Calculated properties

When C substituting for Si paired with Ga substituting for Si in alpha-quartz SiO2 (charge 0, spin 1/2, about C1 symmetry, nucleus: Si with 4 O at 1.60 to 1.66 Å, 1.66 Å from the atom with the most spin) is calculated with PBEsol on HSE06 geometries (remark: the isotropic part lacks core polarization), the Si-29 contact hyperfine constant is 39.7 MHz and the axial component b of the ²⁹Si hyperfine tensor (A∥ = a + 2b) is -0.91 MHz.